Simulation summary

VOF2 (P1) was studied in r2SCAN+U, where its atomic volume equals 12.5 Å³/atom.